According to HSE06 ΔSCF on r2SCAN geometries, Zn on Ti's site in anatase TiO2 (space group I41/amd) (charge -2, atom: Ti with 6 O at 1.86 to 2.03 Å, 3.0 Å from the defect) (remark: such values missed their lab check, which had only other elements) has a Ti 2p binding energy shift with respect to the pristine bulk of -0.37 eV.

According to r2SCAN ΔSCF, a Ti atom (bonded to 5 N at 2.00 to 2.15 Å and 1 C at 2.15 Å; bonded to the added C; in the electrode's outer plane) at C on O's site (in the electrode's outer plane) in a stack of TiN(001)/a-HfO2/TiN(001) stack with 5.2 extra O atoms per nm² (remark: atoms' shifts narrowly missed their lab check; one small model of the interface; the stack has a lower, rebuilt form; includes a wider rearrangement of the stack; atoms move off their sites) has a Ti 2p core-level shift relative to the same atom in the defect-free structure of -0.43 eV.

At the r2SCAN ΔSCF level, a Ti atom (bonded to 3 O at 1.78 to 2.32 Å and 2 N at 1.94 to 2.05 Å; 1.7 Å from the defect's centre; 0.8 Å outside the electrode's outer plane) at a Ti vacancy (in the electrode's outer plane) in a stack of monoclinic ZrO2(010) between TiN(001) electrodes with 5.5 more O per nm² (remark: atoms' shifts narrowly missed their lab check; one small model of the interface; includes a wider rearrangement of the stack; atoms move off their sites) shows a Ti 2p core-level shift relative to the same atom in the defect-free structure of 0.50 eV.